1. Sn–Ir pair (neutral atoms, isolated), spin-polarized (unrestricted), lowest state found: scalar-relativistic r²SCAN difference between the numbers of majority- and minority-spin electrons at 1.1 Å 1, difference between the numbers of majority- and minority-spin electrons at 1.2 Å 1, difference between the numbers of majority- and minority-spin electrons at 1.3 Å 1, difference between the numbers of majority- and minority-spin electrons at 1.4 Å 1, difference between the numbers of majority- and minority-spin electrons at 1.5 Å 1, difference between the numbers of majority- and minority-spin electrons at 1.6 Å 1
2. amorphous Al3O3N, reaction Al-N + H2O → Al-OH + H-N of one molecule with one Al-N bond, at one 1.87 Å bond picked for a low transition state, with the attacked Al bonded to 2 O and 2 N, and the leaving N to 4 Al at angles of 82°, 110° and 156° to the bond: r²SCAN+rVV10 (remark: this method missed its lab check on reaction energies; a learned potential made the glass; other bonds change too; the search is unsure in glasses with a metal) ΔE_rxn (vs. free molecule + empty glass, negative = favourable) -0.35 eV
3. N-doped amorphous In-Zn-O (one N_O, In:Zn = 1:1), in place of an O atom that was bonded to four In atoms at 2.08, 2.09, 2.26 and 2.33 Å: HSE06 (remark: a learned potential made the glass; not checked against measurements, and a related check on crystals missed; one site in one model; includes a lasting rearrangement of the glass) energy of the oxygen vacancy filling reaction with half a molecule of N2 (defect charge +2 unfilled and -1 filled, Fermi level at the conduction band minimum, negative if favoured) 2.12 eV
4. a-Ga-Zn-O (cation ratio Ga:Zn = 1:2), H atom (neighbours Zn at 1.66 Å (which has 3 O), Zn at 1.68 Å (4 O); nearest O at 2.66 and 2.73 Å) at an O vacancy holding two H (charge 0; as two H on metals; the missing O was bonded to 2 Ga and 1 Zn; nearest metals Ga at 1.8 Å, Zn at 2.0 Å, Zn at 2.5 Å, Zn at 2.6 Å and Zn at 3.5 Å): HSE06 on r²SCAN geometries (remark: such values missed their lab check, which had only other elements; a learned potential made the glass; includes a lasting rearrangement of the glass) ²H quadrupole coupling constant C_Q 0.057 MHz, electric-field-gradient (EFG) asymmetry η 0.65
5. bcc niobium metal: r²SCAN+SOC + Boltzmann transport (remark: the phonons aren't converged; the mean free path is too short for Boltzmann transport to be reliable) EMFP at 295 K (ρλ product / phonon-limited resistivity) 2.03 nm, electronic mean free path at 295 K, weighted by contribution to the current 2.38 nm
6. reaction HNCO(g) → HNC(g) + O(g), parent molecule: isocyanic acid: PBE0-D3(BJ)//ωB97X-D3(BJ) (remark: not checked against measurements) ΔE_diss(0 K) 6.00 eV
7. Mo6SbS8 (space group R-3), r2SCAN-relaxed structure: LAK + Boltzmann transport with a constant relaxation time (remark: the same calculation in r2SCAN missed its lab check on Hall coefficients for a constant mean free path; a component's sign depends on the scattering that is assumed; so anisotropic that a polycrystal's value can lie far from the mean) low-field ordinary Hall constant at 295 K for a field applied along the a direction (positive if hole-like) 3.30 ×10⁻¹⁰ m³/C, low-field ordinary RH (295 K, H ∥ c) -3.04 ×10⁻¹⁰ m³/C, ordinary Hall coefficient R0 in the weak-field limit at 295 K, averaged over directions (negative for electron-like carriers) 1.19 ×10⁻¹⁰ m³/C
8. gas-phase ion-pair formation e⁻ + Ir(allyl)(CO) → Ir(CO)⁻ + allyl⁺ + e⁻: PBE0-D3(BJ)//ωB97X-D3(BJ) (remark: not checked against measurements) thermodynamic threshold energy at 0 K 9.96 eV
9. am-InGaZnO4, O atom (bonded to 1 In, 1 Ga and 1 Zn at 1.84 to 2.15 Å), non-defective cell, melt-quench realization 1: r²SCAN with semicore states (remark: such values missed their lab check; a learned potential made the glass) ¹⁷O quadrupolar coupling constant C_Q 4.86 MHz
10. pseudomorphic Ir on monolayer WS2: r²SCAN+rVV10 biaxial coherency strain relative to the film's own unstrained face-centered cubic (111) plane (positive in tension) 16.9 %
11. (110) surface of cubic (fluorite, Fm-3m) CeO2, with water at a chemical potential of -1.5 eV from a free molecule's energy at 0 K, lowest termination found: r²SCAN+rVV10 (remark: not checked against measurements) surface energy 1.44 J/m², water coverage 0 H2O per nm²
12. reaction Rh(cod)(Cp)* + O* → Rh(cyclo[CCHCHCHCH])(cod)* + OH* on Rh(211), cod: 1,5-cyclooctadiene: optB88-vdW//rev-vdW-DF2 (remark: this method puts whole depositions too far uphill) energy change of the surface reaction, each species adsorbed on its own -1.20 eV